DFT (r2SCAN) predicts that orthorhombic Ni<sub>2</sub>Zr<sub>3</sub>Sc in Pmc2<sub>1</sub>, no. 26 has an energy above competing phases of 10 meV/atom and a states at Fermi level of 0.53 per eV per atom. DFT (r2SCAN) predicts that TcRu2RhB6 in #187 has an energy above competing phases of 30 meV/atom and a states at Fermi level of 0.25 per eV per atom. r2SCAN+rVV10 predicts that monoclinic TlNaO in P2<sub>1</sub>/m, no. 11 has an energy above competing phases of -28 meV/atom. DFT (r2SCAN) gives monoclinic Ti<sub>3</sub>SrBa<sub>3</sub>GeO<sub>12</sub> in P2<sub>1</sub>, no. 4 an energy above competing phases of 32 meV/atom. r2SCAN+rVV10 predicts that tetragonal ScBiBa<sub>2</sub>O<sub>5</sub> in I4mm, no. 107 has an energy above competing phases of 27 meV/atom. r2SCAN+rVV10 gives rhombohedral Tl<sub>2</sub>(C<sub>3</sub>H<sub>6</sub>)(B<sub>12</sub>H<sub>12</sub>) in R3, no. 146 an energy above competing phases of 45 meV/atom. r2SCAN+rVV10 gives monoclinic In<sub>3</sub>ICl<sub>2</sub> in C2/m, no. 12 an energy above competing phases of 15 meV/atom. r2SCAN+rVV10 predicts that rhombohedral ordered ZrBr<sub>0.5</sub>Cl<sub>0.5</sub> in R3m, no. 160 has an energy above competing phases of 4 meV/atom and a states at Fermi level of 0.19 per eV per atom. DFT (r2SCAN) gives orthorhombic NiCa<sub>2</sub>LiN<sub>2</sub> in Pmmm, no. 47 an energy above competing phases of -6 meV/atom and a states at Fermi level of 0.21 per eV per atom. r2SCAN+rVV10 gives CdCN2 in R-3m an energy above competing phases of -27 meV/atom. DFT (r2SCAN) gives trigonal LuLi<sub>3</sub>As<sub>2</sub> in P-3m1, no. 164 an energy above competing phases of 4 meV/atom. r2SCAN+rVV10 gives orthorhombic TcF<sub>7</sub> in Aea2, no. 41 an energy above competing phases of 7 meV/atom.